Computed values

Ti5ZnSb2 (I4/mcm) by r2SCAN → formation energy -0.50 eV/atom
orthorhombic Al$_{5}$Sb$_{3}$Te$_{3}$ (Pmm2, No. 25) by r2SCAN+rVV10 → formation energy -0.36 eV/atom
tetragonal La$_{2}$O (lanthanum oxide) (P4/mmm, No. 123) by r2SCAN+rVV10 → formation energy -2.06 eV/atom
orthorhombic Cu$_{8}$Cd$_{3}$ZrSn$_{4}$Te$_{8}$Se$_{8}$ (Imm2, No. 44) by r2SCAN+rVV10 → formation energy -0.33 eV/atom
monoclinic TiNb$_{2}$Te$_{6}$ (titanium niobium telluride) (C2/m, No. 12) by rev-vdW-DF2 → formation energy -0.52 eV/atom
cubic ScNb$_{31}$N$_{32}$ (scandium niobium nitride) (Pm$\bar{3}$m, No. 221) by PBEsol → formation energy -1.20 eV/atom
monoclinic Cs$_{7}$Fe$_{4}$F$_{15}$ (cesium iron fluoride) (P2$_{1}$/c, No. 14) by r2SCAN+U → formation energy -2.81 eV/atom
Ca2Mg7 (R-3m) by r2SCAN → formation energy -0.06 eV/atom
Gd3SnN (Pm-3m) by r2SCAN → formation energy -1.14 eV/atom
Ta2Al4C5 (R-3m) by r2SCAN → formation energy -0.35 eV/atom
orthorhombic Ti$_{3}$Si (titanium silicide) (Cmcm, No. 63) by PBEsol → formation energy -0.49 eV/atom
In2GeS (I-42d) by r2SCAN → formation energy -0.35 eV/atom
tetragonal Sc$_{2}$Sb (scandium antimonide) (P4/nmm, No. 129) by r2SCAN → formation energy -0.90 eV/atom
wurtzite-kesterite Ag$_{2}$ZnSiS$_{4}$ by r2SCANh → formation energy -0.65 eV/atom
tetragonal intermetallic Ca$_{2}$MgIn$_{8}$ (P4/mmm, No. 123) by r2SCAN → formation energy -0.30 eV/atom
orthorhombic Bi$_{2}$Ga$_{4}$O$_{9}$ (bismuth gallium oxide) (P2$_{1}$2$_{1}$2, No. 18) by r2SCAN → formation energy -1.84 eV/atom
BaCa7F16 (Fm-3m) by PBE0 → formation energy -4.06 eV/atom
tetragonal intermetallic Hf$_{4}$AgZn (P4/mmm, No. 123) by r2SCAN → formation energy -0.15 eV/atom
triclinic Hf$_{15}$NbC$_{8}$N$_{8}$ (P1, No. 1) by r2SCAN → formation energy -1.52 eV/atom
orthorhombic Zr$_{3}$ZnN (zirconium zinc nitride) (Cmcm, No. 63) by LDA → formation energy -1.08 eV/atom
tetragonal intermetallic NbW$_{4}$ (I4/m, No. 87) by r2SCAN → formation energy -0.05 eV/atom
monoclinic AgPd$_{2}$F$_{5}$ (silver palladium fluoride) (C2/m, No. 12) by r2SCAN → formation energy -1.30 eV/atom
orthorhombic ZnTa$_{2}$O$_{6}$ (zinc tantalum oxide) (Pbcn, No. 60) by r2SCAN → formation energy -2.79 eV/atom
Ba4TeSCl4 (Pmn21), no spin by r2SCAN → formation energy -2.58 eV/atom